Computed values

| Formula | System | Functional | Remark | Result |
|---|---|---|---|---|
| F interstitial in amorphous In-Zn-O (In:Zn = 2:1) | at a site where it rests at charge -1 as a fluoride ion, with F bonded to Zn at 2.05 Å, In at 2.25 Å, Zn at 2.34 Å, Fermi level at the conduction band minimum, against ½F2 | HSE06 | a learned potential made the glass; not checked against measurements; one site in one model | formation energy of the defect in the -1 charge state -2.85 eV |
| bare (1̄11) surface of monoclinic HfO₂ | F atom (bonded to Hf of the surface) of reacted XeF2 (split into Xe (on Hf) and 2 × F (on Hf)), coverage 0.76 per nm² | PBEsol ΔSCF on r2SCAN+rVV10 geometries | its lab check passed, but had no case like this; other products may be lower | F 1s core ionization energy (relative to the vacuum level of the surface with no adsorbate, calibrated using one experimental peak) 689.00 eV |
| clean copper (111) surface | reaction Ru(EtCp)2 → Ru(EtCp)* + EtCp* (Ru(EtCp)2 = bis(ethylcyclopentadienyl)ruthenium) at a full inhibitor layer of butylphosphonic acid (bound by BuPO3H2 → PC4H10O3* + ½ H2; 5.4 per nm²), 1.48 nm² cell, gas at 10 Pa | transition-state theory on rev-vdW-DF2//r2SCAN+rVV10 | not checked against measurements; a surface atom is drawn up, over an unknown barrier; from a constrained structure, not a true saddle; the final products' energy is unknown; with estimated vibrations | log10 of net reaction events per site per second at 150 °C, disregarding competing reactions -47.7; log10 of net reaction events per site per second at 250 °C, disregarding competing reactions -38.7; log10 of net reaction events per site per second at 350 °C, disregarding competing reactions -32.6 |
| the reaction Ru(CH3CH(CH2)CH3)Cl(CO)3* → RuCl(CO)3* + CH3CH(CH2)CH3* on Al-terminated RuAl(100) | - | optB88-vdW//rev-vdW-DF2 | the same calculation in rev-vdW-DF2 missed its lab check | activation energy from the adsorbed reactant 0.53 eV |
| gaseous Ru(mmp)2 | mmp: 1-methoxy-2-methyl-2-propoxo | PBE0-D3(BJ) | - | shortest Ru-O bond in the coordination sphere of the central atom 1.969 Å; longest Ru-O bond length, centre to ligand 2.081 Å; IAO charge on the central Ru 0.82 e; atoms-in-molecules (AIM) charge of the central Ru atom 1.12 e |
| the gas-phase reaction AsEt3 → AsEt2 + Et | - | PBE0-D3(BJ) | - | length of the As-C bond to the dissociating ligand before dissociation 1.973 Å; overall Wiberg-Mayer bond order between the leaving ligand and the rest of the complex 0.96; relaxed force constant of the breaking bond 236 N/m; q_Bader(LG), reactant (LG = leaving group) -0.28 e; ΔE_elec for dissociation into unrelaxed fragments 299 kJ/mol |
| amorphous In-Ga-Zn oxide (In:Ga:Zn = 4:2:3) | O atom (of a hydroxyl; neighbours Zn at 2.02 Å (which has 4 O), In at 2.21 Å (6 O), Zn at 2.26 Å (5 O); H at 0.970 Å; 0.97 Å from the defect) at interstitial H (charge +1; as a hydroxyl; nearest metals Zn at 2.5 Å, Zn at 2.7 Å, Zn at 2.8 Å, In at 2.9 Å and Ga at 3.6 Å) | r2SCAN ΔSCF | a learned potential made the glass; without the cell's charged background, about 0.2 eV higher per unit of positive charge | O 1s XPS binding energy shift vs. the mean over O atoms in the defect-free film 1.58 eV |
| low-density a-InGaZnO₄ model with ρ = 4.75 g·cm⁻³ | In atom (bonded to 5 O at 2.08 to 2.20 Å), defect-free, quenched sample 1 | HSE06 on r2SCAN geometries | such values missed their lab check, which had only other elements; a learned potential made the glass | ¹¹⁵In quadrupole coupling C_Q (eQV_zz/h) 246 MHz |